crystal  case  functional  remark  result
PF₃ on Mo/N-terminated β-Mo₂N(001)  -  rev-vdW-DF2  some starts fell apart, so it may be short-lived  change in zero-point energy upon adsorption 0.03 eV; Bader net charge Q_ads -0.38 e; adsorption-induced work function shift Δφ for a surface area of 1.08 nm² per adsorbate 0.26 eV; highest harmonic wavenumber of the adsorbate 779 1/cm
Zn(C2H5)(acac) adsorbed on Ni(111)  acac: acetylacetonate  rev-vdW-DF2  some starts fell apart, so it may be short-lived  change in zero-point energy upon adsorption -0.06 eV; Bader net charge Q_ads -0.56 e; adsorption-induced work function shift Δφ for a surface area of 1.32 nm² per adsorbate -0.76 eV; highest harmonic wavenumber of the adsorbate 3031 1/cm
C₂H₂ on Si-terminated NbSi₂(101̄2)  -  rev-vdW-DF2  -  change in zero-point energy upon adsorption 0.1 eV; Bader net charge Q_ads -1.63 e; adsorption-induced work function shift Δφ for a surface area of 1.53 nm² per adsorbate -0.22 eV; highest harmonic wavenumber of the adsorbate 3030 1/cm
SiF₃CH₃ adsorbate on Mo(110)  -  rev-vdW-DF2  -  change in zero-point energy upon adsorption 0 eV; Bader net charge Q_ads -0.11 e; adsorption-induced work function shift Δφ for a surface area of 1.12 nm² per adsorbate -0.42 eV; highest harmonic wavenumber of the adsorbate 3036 1/cm
AlCpCl2 adsorbed on Al/Sc-terminated Al3Sc(111)  -  rev-vdW-DF2  some starts fell apart, so it may be short-lived  change in zero-point energy upon adsorption -0.04 eV; Bader net charge Q_ads -1.06 e; adsorption-induced work function shift Δφ for a surface area of 1.16 nm² per adsorbate -0.03 eV; highest harmonic wavenumber of the adsorbate 3131 1/cm
NH₃/TiN(100) with mixed N/Ti termination  -  rev-vdW-DF2  -  change in zero-point energy upon adsorption 0.09 eV; Bader net charge Q_ads 0.03 e; adsorption-induced work function shift Δφ for a surface area of 1.07 nm² per adsorbate -0.54 eV; highest harmonic wavenumber of the adsorbate 3454 1/cm
AlH(CH₃)Br on Al-terminated Al₃Ta(110)  -  rev-vdW-DF2  -  change in zero-point energy upon adsorption 0.03 eV; Bader net charge Q_ads -0.80 e; adsorption-induced work function shift Δφ for a surface area of 1.4 nm² per adsorbate 0.24 eV; highest harmonic wavenumber of the adsorbate 3001 1/cm
CH₃NCCH₂ adsorbate on Ru(101̄1)  -  rev-vdW-DF2  -  change in zero-point energy upon adsorption 0.07 eV; Bader net charge Q_ads -0.61 e; adsorption-induced work function shift Δφ for a surface area of 0.93 nm² per adsorbate -0.72 eV; highest harmonic wavenumber of the adsorbate 3103 1/cm